Calculated properties

compound  theory  result
orthorhombic SnWO4(010)/trigonal GeO2(10-10) stack  r²SCAN+rVV10  minimum distance across the interface d_min 2.00 Å
P4/mmm TiAl(101) on F-43m ZnSe(110), fit 2  r²SCAN+rVV10  minimum distance across the interface d_min 2.47 Å; interfacial dipole shift 0.195 eV
α-Al(111)/HfO2(011) [Pbca] stack  r²SCAN+rVV10  minimum distance across the interface d_min 1.85 Å; interfacial dipole shift 0.918 eV
α-Co2Si(001)/cubic antiperovskite Ca3PN(100) stack, coincidence cell 3  r²SCAN+rVV10  minimum distance across the interface d_min 1.68 Å; interfacial dipole shift 2.33 eV
Fm-3m PtSn2(111) on P-3m1 CaMg2N2(0001)  r²SCAN+rVV10  minimum distance across the interface d_min 2.22 Å; interfacial dipole shift 1.69 eV
cubic SrTe(100)/SiC(100) [F-43m] stack  r²SCAN+rVV10  minimum distance across the interface d_min 2.18 Å
hexagonal ScB2(10-11)/cubic CaO(100) stack  r²SCAN+rVV10  minimum distance across the interface d_min 2.19 Å; interfacial dipole shift 1.94 eV
cubic ZrN(100)/tetragonal BaO2(001) stack  r²SCAN+rVV10  minimum distance across the interface d_min 1.85 Å; interfacial dipole shift -1.15 eV
tetragonal TiAl(110)/antiferroelectric PbZrO3(001) stack, coincidence cell 2  r²SCAN+rVV10  minimum distance across the interface d_min 1.87 Å; interfacial dipole shift 1.44 eV
hexagonal SrPd5(10-10)/tetragonal AlInAs2(100) [zincblende (110)] stack  r²SCAN+rVV10  minimum distance across the interface d_min 2.35 Å; interfacial dipole shift 0.643 eV
trigonal TiSe2(0001)/monoclinic Cu2GeS3(010) stack  r²SCAN+rVV10  minimum distance across the interface d_min 2.88 Å; interfacial dipole shift 0.520 eV
α-Al(110)/orthorhombic Te2SO7(110) stack, coincidence cell 3  r²SCAN+rVV10  minimum distance across the interface d_min 1.77 Å; interfacial dipole shift -1.35 eV
hexagonal NiAs(10-10)/rhombohedral Ga2O3(01-12) stack  r²SCAN+rVV10  minimum distance across the interface d_min 2.62 Å; interfacial dipole shift -0.671 eV
R32 Ni3Se2(10-11) on F-43m TiPtSn(110)  r²SCAN+rVV10  minimum distance across the interface d_min 2.34 Å; interfacial dipole shift 0.224 eV
Fm-3m Cu(111) on Cccm SrGa2Te4(110), fit 2  r²SCAN+rVV10  minimum distance across the interface d_min 2.39 Å; interfacial dipole shift -0.238 eV
α-Al(100)/cubic PbTiO3(100) stack  r²SCAN+rVV10  minimum distance across the interface d_min 1.89 Å; interfacial dipole shift 0.496 eV